- CuGaCl4 (P-42c): r²SCAN+rVV10 net magnetic moment μ 0.0 μ_B/atom
- Sr$_2$Ag$_{12}$Al$_5$ (#166): r²SCAN net magnetic moment μ 0.0 μ_B/atom
- HfZr$_4$O (#9): r²SCAN net magnetic moment μ 0.0 μ_B/atom
- Mg$_6$GaO$_8$ (#225): r²SCAN net magnetic moment μ 0.1 μ_B/atom
- HfS$_3$ (#11): rev-vdW-DF2 net magnetic moment μ 0.0 μ_B/atom
- La$_2$Pd$_3$Si (#166): r²SCAN net magnetic moment μ 0.0 μ_B/atom
- CuMn$_3$Br$_8$ (#12): r²SCAN+U+rVV10 net magnetic moment μ 0.0 μ_B/atom
- NaZnGa (Imm2): r²SCAN net magnetic moment μ 0.0 μ_B/atom
- Li2Cd5O5 (C2/m): r²SCAN net magnetic moment μ 0.0 μ_B/atom
- LiNiTiO$_4$ (#15): r²SCAN+U net magnetic moment μ 0.0 μ_B/atom
- Bi(HSeO$_3$)(SeO$_3$) (#9): r²SCAN+D4 net magnetic moment μ 0.0 μ_B/atom
- NbI$_3$Cl (#12): r²SCAN+rVV10 net magnetic moment μ 0.0 μ_B/atom